formula	case	theory	remark	B 2p character of the excess-electron orbital in the relaxed anion [%]	H 1s character of the excess-electron orbital in the relaxed anion [%]	Si 3p character of the excess-electron orbital in the relaxed anion [%]	C 2p character of the excess-electron orbital in the relaxed anion [%]	added-electron orbital character not attributable to occupied free-atom shells (geometry-optimized anion) [%]	root-mean-square radius of the excess electron's orbital at the optimized anion geometry [Å]
gaseous BMe2(SiMe3)	name: dimethyl(trimethylsilyl)borane	ωB97M-V//ωB97X-D3(BJ)	more diffuse functions might bind the anion more; the ion is at best metastable	64	13	7	4	8	2.1